formula  theory  remark  activation energy relative to the separately adsorbed reactants [eV]
the reaction cyclo[C(C(C)(CH3))CHCC(C)CHCH]* + O* → cyclo[C(C(C)(CH2))CHCC(C)CHCH]* + OH* on Ru(10-11)  r2SCAN+rVV10//rev-vdW-DF2  the same calculation in rev-vdW-DF2 missed its lab check  1.69